DFT results

Formula	System	Theory	Result
an isolated pair of neutral Co and Te atoms	lowest electronic state found	scalar-relativistic r2SCAN	highest occupied molecular orbital energy at a separation of 0.3 Å -2.76 eV; highest occupied molecular orbital energy at a separation of 0.35 Å -3.15 eV; highest occupied molecular orbital energy at a separation of 0.4 Å -5.26 eV; highest occupied molecular orbital energy at a separation of 0.45 Å -7.16 eV; highest occupied molecular orbital energy at a separation of 0.5 Å -6.01 eV; highest occupied molecular orbital energy at a separation of 0.6 Å -5.58 eV
free pair of neutral calcium and tellurium atoms	minimum-energy electronic state among those found	scalar-relativistic r2SCAN	highest occupied molecular orbital energy at a separation of 2 Å -4.09 eV; highest occupied molecular orbital energy at a separation of 2.2 Å -4.41 eV; highest occupied molecular orbital energy at a separation of 2.4 Å -4.42 eV
an isolated pair of neutral C and Co atoms	lowest electronic state found	scalar-relativistic r2SCAN	highest occupied molecular orbital energy at a separation of 0.1 Å -5.54 eV; highest occupied molecular orbital energy at a separation of 0.125 Å -5.46 eV; highest occupied molecular orbital energy at a separation of 0.15 Å -5.35 eV; highest occupied molecular orbital energy at a separation of 0.2 Å -5.00 eV; highest occupied molecular orbital energy at a separation of 0.25 Å -4.55 eV; highest occupied molecular orbital energy at a separation of 0.3 Å -4.60 eV
an isolated pair of neutral Li and Sc atoms	lowest electronic state found	scalar-relativistic r2SCAN	highest occupied molecular orbital energy at a separation of 1.3 Å -3.80 eV; highest occupied molecular orbital energy at a separation of 1.4 Å -3.79 eV; highest occupied molecular orbital energy at a separation of 1.5 Å -3.78 eV; highest occupied molecular orbital energy at a separation of 1.6 Å -3.75 eV; highest occupied molecular orbital energy at a separation of 1.8 Å -3.70 eV; highest occupied molecular orbital energy at a separation of 2 Å -3.66 eV